Calculated properties

Crystal, Space group, System, Functional, Remark, net magnetization [μB/atom], experiment
Cr2SbTe, P-6m2, "(11-20) surface, 8.0 Å film", HSE06 hybrid DFT, -, 1.76, -
Y2TiNiO6, P21/c, -, r2SCAN+rVV10, -, 0.20, -
SrNiO2, Cmcm, "(001) surface, 7.4 Å film", PW91, -, 0.25, -
monoclinic Mn2V2O7(110) surface, C2/m, 5.0 Å thick film, DFT (PBEsol), -, 0.91, -
L12 Ni3Fe, Pm-3m, -, DFT (PBEsol), -, 1.19, "saturation moment per atom = 1.22 μB (single crystal, 300 K, atomically ordered, volume magnetization)"
AgP2VSe6, C2, "sheet, 1 layer", r2SCAN+D3(BJ), -, 0.20, -
orthorhombic Ba2Sr2IrRhO8, Amm2, -, DFT (PBEsol), -, 0.08, -
cubic MnNi2Al(110) surface, Fm-3m, 8.1 Å thick film, DFT (PBEsol), -, 1.02, -
trigonal CoIr2, P-3m1, -, PW91, doubtful, 0.51, -
ilmenite-type NiTiO3(0001) surface, -, 4.5 Å thick film, r2SCAN meta-GGA, not the ground state, 0.40, -
hexagonal Mn3Sn(0001) surface, P63/mmc, 4.3 Å thick film, DFT (PBE), -, 2.53, -
trigonal VAlSb, P3112, -, AM05, -, 0.05, -
tetragonal Al2MnCu, P4/mmm, -, WC, -, 0.54, -
Fe3Ga, -, "(110) film, about 8 Å thick, with Ru for the outermost Fe", DFT (PBE), -, 0.89, -
orthorhombic HfNb2MnP2, Pmn21, -, r2SCAN+rVV10, -, 0.42, -
L10 NiAu(110) surface, -, 6.3 Å thick film, DFT (PBE), -, 0.26, -
B2 FeCo, Pm-3m, "(110) surface, 11.9 Å film", DFT (PBEsol), -, 2.22, -
tetragonal Co2NiAl, I4/mmm, -, DFT (PBEsol), -, 0.69, -
CoAgCu, I4mm, -, DFT-LDA, -, 0.50, -
tetragonal CoCu2(001) surface, I4/mmm, 5.6 Å thick film, RPBE, -, 0.56, -
hexagonal NiFe(11-20) surface, P-6m2, 6.2 Å thick film, RPBE, -, 1.76, -
orthorhombic Fe3Co2, Fmmm, -, DFT (PBEsol), doubtful, 1.62, -
FeSb2, -, "(010) slab, thickness ≈ 13 Å, Sn substituted for the outermost Sb", DFT (PBE), -, 0.25, -
orthorhombic IrCo2Ni(110) surface, Pmmm, 8.4 Å thick film, r2SCAN meta-GGA, not the ground state, 1.41, -
C38-type MnAlGe, -, -, optB86b-vdW, -, 0.59, "saturation moment per atom = 0.567 μB (Cu2Sb type, spontaneous moment)"
rhombohedral CuCrS2(11-20) surface, R3m, 5.2 Å thick film, r2SCAN meta-GGA, -, 0.75, -
orthorhombic CoNiCu, Imm2, -, optB88-vdW, -, 0.74, -
bcc Fe, Im-3m, "(001) surface, 9.9 Å film", DFT (PBE), -, 2.52, -
TiVS2, -, "(010) slab, thickness ≈ 12 Å, indices referred to the ordered cell, Cr substituted for the outermost Ti", DFT (PBEsol), doubtful, 0.25, -
rhombohedral CdMnSeTe(11-20) surface, R3m, 6.5 Å thick film, DFT (PBE), not the ground state, 1.25, -
cubic VNiP(110) surface, F-43m, 5.7 Å thick film, DFT (PBEsol), -, 0.26, -
orthorhombic FeB(001) surface, Pnma, 9.9 Å thick film, LDA (VWN), -, 0.73, -